Relaxed structures from a DFT study of the aqueous cleavage of the Si-O bond of SiF3-OSiH3 (a cluster model of SiO2) by HF2⁻; 6 further explicit waters

They can include metastable forms and fragments. Learned potentials proposed many of the starting structures.

The reactants' complex (5 F, 16 H, 7 O and 2 Si atoms, charge -1, singlet), relaxed in B3LYP-D4 in a continuum of water:
30
pbc="F F F"
F 0.344 -0.418 0.815
Si -0.488 -0.117 2.128
F 0.569 -0.358 3.3
F -0.823 1.429 2.24
O -1.71 -1.087 2.396
Si -3.25 -1.574 1.985
F -1.752 -0.903 -1.759
F -2.139 0.408 0.073
O 0.36 -2.688 -1.492
O 2.421 -0.76 -1.784
O 3.376 0.53 0.411
O -0.45 2.407 -0.856
O 0.268 0.637 -2.863
O 1.777 2.72 0.677
H -3.238 -2.223 0.66
H -4.171 -0.42 2.021
H -3.636 -2.557 3.022
H -1.955 -0.264 -0.84
H -0.422 -2.102 -1.557
H 1.119 -2.072 -1.562
H 3.177 -0.954 -2.357
H 2.797 -0.309 -0.982
H 3.248 -0.024 1.196
H 2.782 1.313 0.551
H -0.129 1.868 -1.619
H -1.1 1.812 -0.429
H -0.471 0.05 -2.598
H 1.07 0.177 -2.523
H 0.938 2.606 0.156
H 1.49 2.874 1.589

The products' complex (5 F, 16 H, 7 O and 2 Si atoms, charge -1, singlet), relaxed in B3LYP-D4 in a continuum of water:
30
pbc="F F F"
F -2.258 2.078 -0.35
Si -1.457 1.86 -1.762
F -0.408 3.127 -1.317
F -1.967 2.75 -3.035
O -0.248 0.157 1.608
Si -1.803 -0.045 2.134
F -2.545 0.633 -2.172
F 0.772 -1.908 0.492
O -0.337 -1.806 -1.879
O -0.151 0.847 -1.925
O -0.057 -3.761 2.201
O 2.19 1.27 -1.006
O 1.107 2.443 1.007
O 3.065 -0.995 -0.243
H -1.847 -1.007 3.267
H -2.28 1.276 2.6
H -2.68 -0.565 1.057
H 0.188 -0.631 1.161
H -1.237 -2.161 -1.828
H 0.043 -1.916 -0.967
H -0.323 -0.134 -1.999
H 1.279 1.089 -1.45
H -0.499 -3.265 2.906
H 0.259 -3.068 1.57
H 1.915 1.757 -0.146
H 2.582 0.352 -0.727
H 0.496 2.935 0.426
H 0.581 1.657 1.303
H 3.407 -1.536 -0.972
H 2.214 -1.434 0.047

An intermediate (5 F, 16 H, 7 O and 2 Si atoms, charge -1, singlet), relaxed in B3LYP-D4 in a continuum of water:
30
pbc="F F F"
F -2.802 2.289 -0.607
Si -1.376 1.487 -1.051
F -0.48 2.26 0.193
F -0.965 2.755 -2.096
O -1.76 0.167 0.076
Si -2.852 0.215 1.311
F -2.112 0.647 -2.313
F 0.479 -1.764 -2.272
O 0.973 0.793 1.974
O 0.211 0.651 -1.544
O 2.538 0.969 -0.261
O 1.208 -1.946 1.42
O -0.758 -2.161 -0.217
O 2.802 -1.761 -0.852
H -2.637 1.375 2.209
H -4.256 0.226 0.831
H -2.643 -1.031 2.094
H -1.201 -1.236 -0.118
H 0.321 1.325 1.469
H 1.052 1.215 2.843
H 0.264 -0.295 -1.895
H 1.058 0.85 -1.057
H 2.207 0.991 0.667
H 3.044 1.785 -0.391
H 1.894 -1.935 0.708
H 1.122 -1.004 1.694
H -0.012 -2.151 0.494
H -0.251 -2.095 -1.132
H 2.909 -0.795 -0.726
H 2.022 -1.829 -1.451

An intermediate (5 F, 16 H, 7 O and 2 Si atoms, charge -1, singlet), relaxed in B3LYP-D4 in a continuum of water:
30
pbc="F F F"
F -2.354 1.945 -1.701
Si -2.336 1.01 -0.272
F -3.654 0.088 -0.822
F -3.4 2.101 0.481
O -1.184 -0.119 -1.028
Si -0.728 -0.121 -2.61
F -1.009 1.956 0.32
F -2.272 0.067 1.165
O -0.021 -1.805 0.491
O 2.931 -0.064 -1.368
O 1.598 1.482 0.463
O -1.127 0.631 3.524
O 1.091 -0.46 2.342
O 2.016 -2.559 -0.891
H -1.883 -0.204 -3.538
H 0.103 -1.336 -2.809
H 0.097 1.059 -2.97
H 0.77 -2.164 -0.053
H -0.517 -1.118 -0.105
H 0.404 -1.278 1.28
H 2.738 0.255 -2.263
H 2.428 0.536 -0.764
H 0.639 1.682 0.337
H 1.405 0.291 1.783
H -1.638 0.469 2.699
H -1.555 0.083 4.199
H 0.355 -0.078 2.881
H 2.018 2.33 0.675
H 2.678 -3.01 -0.345
H 2.408 -1.668 -1.104

An intermediate (5 F, 16 H, 7 O and 2 Si atoms, charge -1, singlet), relaxed in B3LYP-D4 in a continuum of water:
30
pbc="F F F"
F 1.25 2.126 0.12
Si 1.556 0.786 1.149
F 2.91 1.527 1.671
F 1.843 -0.479 2.269
O 1.613 -0.224 -0.137
Si 2.008 -1.78 -0.512
F 0.153 1.105 1.913
F -1.094 -1.43 -1.708
O -1.531 2.47 -0.537
O -3.024 1.036 1.251
O 1.594 1.744 -2.641
O -0.288 -2.14 2.838
O -0.961 0.794 -2.546
O -2.105 -1.479 0.844
H 1.983 -1.901 -1.987
H 3.378 -2.081 -0.025
H 1.06 -2.742 0.093
H -1.018 -0.442 -2.076
H -0.63 2.482 -0.166
H -2.078 1.981 0.128
H -2.71 0.102 1.118
H -3.967 1.021 1.031
H 1.618 1.867 -1.671
H 2.27 1.072 -2.82
H 0.514 -1.598 2.694
H 0.014 -3.056 2.743
H -0.015 1.052 -2.695
H -1.259 1.412 -1.818
H -1.418 -1.728 1.506
H -1.665 -1.496 -0.031

An intermediate (5 F, 16 H, 7 O and 2 Si atoms, charge -1, singlet), relaxed in B3LYP-D4 in a continuum of water:
30
pbc="F F F"
F -0.984 -0.534 -3.371
Si -0.778 -1.09 -1.804
F -1.539 0.269 -1.136
F 0.061 -2.469 -2.306
O -0.473 -1.705 -0.064
Si 0.177 -3.213 0.328
F 0.728 -0.24 -1.696
F -2.237 -1.925 -1.824
O 2.768 -0.209 0.127
O 1.386 1.05 2.184
O 0.104 3.144 0.899
O -0.897 -0.336 1.954
O -2.375 1.759 0.947
O 0.796 2.513 -1.718
H -0.643 -4.294 -0.253
H 1.585 -3.308 -0.108
H 0.111 -3.266 1.806
H -0.809 2.795 0.959
H 2.053 -0.316 -0.534
H 3.051 -1.112 0.338
H -0.034 0.145 2.115
H 1.931 0.612 1.489
H 0.366 2.971 -0.036
H 1.013 1.853 1.745
H -1.542 0.381 1.754
H -0.691 -1.066 0.777
H -2.298 1.305 0.084
H -3.306 2.008 1.044
H 0.768 1.534 -1.748
H 1.708 2.744 -1.951

The products' complex (5 F, 16 H, 7 O and 2 Si atoms, charge -1, singlet), relaxed in B3LYP-D4 in a continuum of water:
30
pbc="F F F"
F -1.436 0.825 -1.785
Si -1.785 -0.756 -2.34
F -2.788 -0.143 -3.46
F -2.085 -2.321 -2.837
O 0.5 -1.873 0.263
Si 0.185 -3.485 0.127
F -0.218 -0.913 -2.746
F -2.422 -1.082 -0.879
O 2.566 -0.081 -0.165
O 1.915 1.295 2.204
O 0.541 3.156 0.782
O -0.386 -0.288 2.175
O -1.854 1.664 0.829
O 1.22 1.874 -1.59
H -1.267 -3.768 0.249
H 0.668 -3.907 -1.208
H 0.9 -4.268 1.17
H -0.359 2.783 0.893
H 1.9 -0.802 -0.098
H 2.501 0.372 0.704
H 0.437 0.227 2.335
H 2.429 1.647 2.946
H 0.817 2.808 -0.101
H 1.473 2.074 1.772
H -0.992 0.364 1.754
H 0.101 -1.323 1.003
H -1.864 1.371 -0.104
H -2.766 1.919 1.035
H 0.346 1.487 -1.777
H 1.722 1.145 -1.147

An intermediate (5 F, 16 H, 7 O and 2 Si atoms, charge -1, singlet), relaxed in B3LYP-D4 in a continuum of water:
30
pbc="F F F"
F -0.199 3.371 -0.229
Si 1.171 2.478 0.175
F 2.569 1.539 0.421
F 2.117 3.717 -0.324
O 0.742 2.408 1.766
Si 1.315 1.639 3.107
F -1.352 -0.183 1.895
F -1.428 1.009 -2.018
O -0.57 -1.355 -2.966
O -1.712 -2.797 -0.87
O 1.547 -1.076 -1.183
O 0.654 1.289 -0.931
O 0.304 -2.169 1.015
O -2.632 -0.351 -0.112
H 1.536 0.194 2.871
H 0.305 1.815 4.176
H 2.591 2.257 3.549
H -0.329 1.235 -1.429
H -1.311 -2.443 -1.695
H -0.942 -0.462 -2.769
H -0.982 -2.766 -0.215
H -1.923 -0.216 1.011
H 0.918 -1.321 -1.9
H 1.191 -1.522 -0.377
H 1.113 0.367 -0.997
H -0.59 -1.456 -3.929
H 0.745 -2.685 1.706
H -0.192 -1.458 1.478
H -2.424 -1.279 -0.404
H -2.233 0.222 -0.821

An intermediate (5 F, 16 H, 7 O and 2 Si atoms, charge -1, singlet), relaxed in B3LYP-D4 in a continuum of water:
30
pbc="F F F"
F -3.204 1.952 0.045
Si -1.971 1.334 -0.923
F -3.011 0.417 -1.882
F -2.095 2.622 -2.005
O -1.768 -0.05 0.183
Si -2.276 -0.131 1.759
F -0.767 2.187 -0.067
F -1.392 -2.239 -0.773
O 3.738 0.349 -2.808
O -0.565 0.655 -1.977
O 1.338 1.305 1.38
O 1.692 -0.056 -0.985
O 1.417 -1.239 2.493
O 1.255 -2.524 0.051
H -1.82 1.044 2.536
H -3.751 -0.249 1.86
H -1.669 -1.357 2.331
H -1.55 -1.303 -0.402
H 3.044 0.189 -2.128
H 4.544 -0.033 -2.431
H -0.829 -0.022 -2.62
H 0.327 0.362 -1.559
H 0.534 1.706 0.985
H 1.866 2.04 1.726
H 1.757 0.465 -0.15
H 1.596 -0.998 -0.678
H 0.657 -1.383 3.076
H 1.331 -0.307 2.186
H 0.31 -2.57 -0.197
H 1.259 -2.164 0.971

An intermediate (5 F, 16 H, 7 O and 2 Si atoms, charge -1, singlet), relaxed in B3LYP-D4 in a continuum of water:
30
pbc="F F F"
F 0.271 -3.017 -2.509
Si 0.19 -1.704 -1.527
F 1.484 -2.382 -0.62
F -1.077 -1.098 -2.506
O -0.785 -1.753 -0.186
Si -2.325 -1.271 0.144
F -0.918 1.281 2.706
F 0.334 2.32 1.036
O 2.35 -1.195 1.668
O 0.225 -1.112 3.359
O 0.214 1.778 -3.161
O 2.169 0.854 0.191
O -1.245 2.766 -1.08
O 1.137 -0.361 -1.83
H -2.562 -1.527 1.584
H -3.314 -2.043 -0.649
H -2.513 0.176 -0.125
H -0.367 1.744 1.97
H 1.599 -1.184 2.317
H 2.055 -1.795 0.95
H -0.215 -0.254 3.176
H 0.472 -1.075 4.295
H 1.798 0.396 -0.646
H -0.389 1.596 -3.897
H 1.429 1.468 0.544
H 2.283 0.078 0.876
H -0.676 2.616 -0.287
H -2.002 2.173 -0.949
H 0.736 0.356 -2.394
H -0.357 2.169 -2.45
